DFT results

1. monoclinic cobalt orthovanadate (C2/m): r2SCAN+U formation energy from the elements -1.85 eV atom⁻¹
2. rhombohedral Gd2Re2Be15 (R-3m): r²SCAN formation energy from the elements -0.10 eV atom⁻¹
3. tetragonal PrRhTe (I41md): r²SCAN formation energy from the elements -1.16 eV atom⁻¹
4. LiBiPd2O4 (P4/nmm): r²SCAN formation energy from the elements -1.15 eV atom⁻¹
5. monoclinic ZnBeVN3 (Cc): r2SCAN+rVV10 formation energy from the elements -0.88 eV atom⁻¹
6. rhombohedral Sn3Ir2Te3 (R-3): GGA-PBE formation energy from the elements -0.36 eV atom⁻¹
7. tetragonal Sr3FeAlO7 (I4mm): r²SCAN formation energy from the elements -2.69 eV atom⁻¹
8. hexagonal NaSnSb (P63mc): r²SCAN formation energy from the elements -0.32 eV atom⁻¹
9. triclinic MgCrTi2O6 (P1): r2SCAN+U formation energy from the elements -2.99 eV atom⁻¹
10. orthorhombic KMn2GaO6 (Cmcm): r2SCAN+U formation energy from the elements -2.02 eV atom⁻¹
11. Bi2O3 (Pnma): r2SCAN+D4 formation energy from the elements -1.29 eV atom⁻¹ [observed: Bi2O3 (P21/c): formation enthalpy = -573.9 kJ/mol]
12. CaZrF6 (P21/m): r2SCAN+rVV10 formation energy from the elements -4.20 eV atom⁻¹